DFT results

When an In atom (with a share of the trapped electrons; neighbours O at 2.14, 2.14 and 2.17 Å; nearest metal Ga at 2.65 Å; 1.52 Å from the defect) at an O vacancy (charge 0; the missing O was bonded to 1 In and 2 Ga; nearest metals In at 1.5 Å, Ga at 1.6 Å, Ga at 2.4 Å, Zn at 2.7 Å and In at 3.4 Å) in amorphous In-Ga-Zn oxide (In:Ga:Zn = 3:1:1) is calculated with HSE06 ΔSCF on r²SCAN geometries (remark: not checked against measurements; a learned potential made the glass), the core-level In 3d binding-energy shift (relative to its element's mean in the defect-free film) is -0.05 eV.